NaRb2AsBr2Cl4 (I4/mmm, No. 139) (on the lattice of Cs2NaAsBr2Cl4) was studied in r2SCAN+rVV10, where its theoretical VBM–CBM gap equals 3.07 eV.

Within r2SCAN meta-GGA, the cesium calcium lanthanum chloride CsCaLaCl6 (P312, No. 149) (on the lattice of CsCaLaBr6) is found to have a theoretical VBM–CBM gap of 5.09 eV.

Within DD-r2SCANH, Ba2CaSnS4 (P2/m) is found to have a theoretical VBM–CBM gap of 2.61 eV.

Sr5MgO6 (C2/m) was studied in r2SCAN+D3(BJ)-ATM, where its theoretical VBM–CBM gap equals 3.92 eV.